Computed values

## ordered Hf0.5Zr0.5O2 [No. 11], point defect Vac_Hf^0, 24-atom cell
GGA-PBEsol results
remark: doubtful
highest spin moment of any atom: 0.627 Bohr magnetons

## rock-salt lead selenide [No. 225], point defect Vac_Se^0, 32-atom cell, Se-rich
DFT-LDA results
remark: doubtful: it includes the strain energy of another functional's geometry
defect formation enthalpy ΔH_f: 2.60 eV